Crystal; Symmetry; Case; Theory; Remark; Result
CsAu3Sn4; P-3m1; (0001) surface; DFT (PBE); -; γ_surf 0.25 J/m^2
²H at 180 °C and −1 GPa in Pd with 1000 vacancies per million lattice sites; -; -; PBE with harmonic transition-state theory and trapping; positive pressure is hydrostatic tension; base-10 logarithm of the apparent diffusion coefficient D_app in m² s⁻¹ -9.706
Sn impurity in strained Ge(001) under Cl (ε = +3%, Δμ_Cl = −0.02 eV); -; -; VASP (PBE); -; "γ_surf 0.179 J/m^2; average surface stress τ_avg -0.365 N/m; distance in μ from phase coexistence 0.65 eV; ΔE (segregation) -0.158 eV"
RbTa(AsO₄)₂; P3̄; -; DFT (r2SCAN); -; volume 16.8 Å3/atom
CsLaRu₄P₄; P4/mmm; -; DFT (PBE); -; magnetization M 0.00 μ_B/atom
orthorhombic SrSnO3; Pnma; (010) surface; DFT (r2SCAN); -; γ_surf 1.42 J/m^2
(001)-oriented MgZrCu₂Sn₂ surface; P4̄m2; -; PET-MAD, on structures that it relaxed and DFT didn't; on the first side of (001), with the saddle 0.17 eV below the gas; E_a(H₂(g) dissociative adsorption, MLIP//MLIP) 0.00 eV
(001)-oriented Hf₂Te surface; P4/nmm; -; DFT (r2SCAN); -; electron work function 3.89 eV
Pb6BeI14; R3; no spin; rev-vdW-DF2; -; density 5.68 g/cm3
ThTa₂O₄N₂; C2/m; -; vdW-DF3-opt2; -; magnetization M 0.00 μ_B/atom
SiNF; R3̄m; -; r2SCAN+D4; -; ΔH_f -2.08 eV/atom
K3Na3La4O9; R3m; -; DFT (r2SCAN); -; "density 4.47 g/cm3; cohesive energy E_c 5.06 eV/atom"